Simulation summary

| crystal | symmetry | case | functional | remark | result |
|---|---|---|---|---|---|
| 2H delafossite CuAlO$_{2}$ | - | substitutional samarium impurity at the copper site | r²SCAN with HSE06 band edges | - | ZPL for capture of a valence-band hole (initial charge state +1) 2.33 eV; reorganisation energy λ for hole capture by a centre of charge +1 0.38 eV; mean phonon energy E$_{ph}$ for capture of a hole by the +1 charge state 82 meV; lower bound on the HR factor for hole capture at charge +1 4.6; classical nonradiative hole-trapping barrier (defect charge +1 before capture) 2.51 eV; PL peak position for radiative hole capture by the +1 charge state 1.95 eV |
| MgWO4 | P2/c | (22-1) surface, ending in 0.5 O (out of MgWO4) over MgWO3.5 (out of MgWO4) and MgWO4, from the bulk band edges | DFT-r2SCAN | - | conduction band minimum below the vacuum level 5.05 eV |
| Al$_2$K$_3$As$_3$ | No. 11 | v$_{Al}$ | DFT-HSE06 | - | (−/3−) thermodynamic transition level above the valence band edge 1.42 eV; (−/3−) thermodynamic transition level below the conduction band edge 0.67 eV |
| ScIBr | No. 11 | - | r²SCAN+rVV10 | - | single-layer ionisation potential 4.09 eV; electron affinity E$_{EA}$ of the free-standing monolayer 3.65 eV; monolayer thickness between outermost atomic centers 4.18 angstrom; stacking period per layer in the parent crystal 7.28 angstrom; shortest interlayer contact 4.01 angstrom |
| Cd3BeS4 | I-42m | (001) surface, ending in half a plane of Cd over 2 S, from the bulk band edges | DFT-r2SCAN | - | VBM depth below vacuum 5.72 eV |
| Al$_4$BaS$_7$ | No. 31 | K$_{Ba}$ | r²SCAN with HSE06 band edges | - | ZPL position for electron capture by a center of charge 0 3.27 eV; lattice reorganization energy λ (e⁻ capture, initial q = 0) 0.60 eV; mean phonon energy of the q → q − 1 electron-capture transition with q = 0 41 meV; lower limit of the Huang-Rhys parameter for electron capture at q = 0 14.6; classical ΔE$_b$ for nonradiative electron capture at charge 0 2.95 eV; vertical emission energy for radiative electron capture by the 0 state 2.67 eV |
| V2Te2O9 | P21/c | V vacancy, site 4e at 0.29 0.54 0.26 | r²SCAN with HSE06 band edges | - | (3+/2+) thermodynamic transition level above the valence band edge 0.02 eV; (3+/2+) thermodynamic transition level below the conduction band edge 3.21 eV; (3−/5−) thermodynamic transition level above the valence band edge 2.40 eV; (3−/5−) thermodynamic transition level below the conduction band edge 0.83 eV |
| ordered Hf$_{0.5}$Zr$_{0.5}$O$_2$ | No. 7 | H$_{i}$-F$_{O}$ pair, an ordered alloy | DFT-HSE06 | - | metastable (2+/+) thermodynamic transition level above the valence band edge 5.09 eV; metastable (2+/+) thermodynamic transition level below the conduction band edge 0.49 eV; metastable (+/0) thermodynamic transition level above the valence band edge 2.52 eV; metastable donor ionization energy (+/0) 3.06 eV; metastable acceptor ionization energy (0/−) 5.22 eV; metastable (0/−) thermodynamic transition level below the conduction band edge 0.36 eV |
| (100)-oriented orthorhombic lanthanum scandate surface | No. 62 | terminated by 2 O over LaO | DFT-r2SCAN | - | offset of occupied surface levels above the VB edge 0.39 eV; isotropic part of the surface stress tensor (positive for tension) 0.8 N/m |
| (111)-oriented cubic Laves phase Pt$_2$Y surface | - | terminated by Y over Pt | DFT-r2SCAN | - | work function Φ 3.78 eV |
| CdGe$_{0.25}$Sn$_{0.75}$As$_2$ | No. 122 | random alloy | r²SCAN+rVV10 | - | mean nearest-neighbour Sn–As distance 2.61 angstrom; mean nearest-neighbour Ge–As distance 2.45 angstrom |
| monoclinic hafnia | - | In$_{Hf}$-Ba$_{Hf}$ pair | DFT-r2SCAN | the host may rearrange around Ba_Hf–In_Hf(-1) | (−/3−) thermodynamic transition level above the valence band edge 1.27 eV |